Formula & Space group & measured & Functional & Result \\
\hline
NbVO3F & Cc & - & r2SCAN+U & calculated least direct gap 0.74 eV \\
CsInTe2 & C2/c & - & r2SCAN+rVV10 & calculated least direct gap 2.04 eV \\
Te2S & C2 & - & HSE06 & calculated least direct gap 1.73 eV \\
Cs5P3Sn & P21/c & - & HSE06 & calculated least direct gap 1.65 eV; calculated band gap with spin-orbit coupling 1.56 eV \\
GeNiO4 & Cmmm & - & HSE06 & calculated least direct gap 1.17 eV \\
ZnSi2Te & I-42d & - & HSE06+D3 & calculated least direct gap 0.62 eV; calculated band gap with spin-orbit coupling 0.21 eV; density 4.37 g/cm³; energy above competing phases 669 meV/atom \\
O8PdPt2Zn2 & C2/m & - & HSE06 & calculated least direct gap 0.96 eV \\
O7PbTi3 & Cm & O7PbTi3 (monoclinic, P21/m): density = 5.79 g/cm³ & HSE06 & calculated least direct gap 3.70 eV; calculated band gap with spin-orbit coupling 3.29 eV; density 6.04 g/cm³; energy above competing phases 78 meV/atom \\
PbS & P4/ncc & PbS (rocksalt, Fm-3m): smallest direct gap = 0.41 eV (300 K) & HSE06 & calculated least direct gap 1.82 eV \\
Cl2Cr & Pnnm & - & HSE06 & calculated least direct gap 3.67 eV \\
Tl2HgSe2 & Cmc21 & - & HSE06 & calculated least direct gap 1.39 eV \\
O3TiZn & R-3c & O3TiZn (R-3): band gap = 3.1 eV & HSE06 & calculated least direct gap 4.08 eV \\